FePd (No. 51) was studied in r2SCAN, where its volume dependence of the magnetic moment, ∂ln m/∂ln V equals 0.31 and its hydrostatic bulk modulus equals 174 GPa.
Within r2SCAN, K5Hg3F12 (No. 189) is found to have a volume dependence of the magnetic moment, ∂ln m/∂ln V of 0.07 and a hydrostatic bulk modulus of 34.9 GPa.
Ta6Mn5Co (Immm) was studied in r2SCAN, where its volume dependence of the magnetic moment, ∂ln m/∂ln V equals 0.78 and its hydrostatic bulk modulus equals 246 GPa.
Within r2SCAN+rVV10, 4Hb-TaSe2 is found to have a volume dependence of the magnetic moment, ∂ln m/∂ln V of 2.27 and a hydrostatic bulk modulus of 35.6 GPa. In the lab, TaSe2 (phase not stated) shows a bulk modulus of 44 GPa.